Simulation summary

Within rev-vdW-DF2, CH2CHCHCH2 adsorbed on Si-terminated hexagonal MoSi2(10-11) is found to have a d(C_ads–Si_surf), shortest of 1.94 Å and a length of the longest C-C bond within the adsorbed species of 1.50 Å.

CH$_{3}$CH$_{2}$CH$_{2}$C adsorbed on CoSi$_{2}$(110) exposing both Co and Si atoms was studied in rev-vdW-DF2, where its d(C_ads–Si_surf), shortest equals 1.88 Å, its d(C_ads–Co_surf), shortest equals 2.09 Å and its length of the C–C bond in the adsorbed state equals 1.53 Å.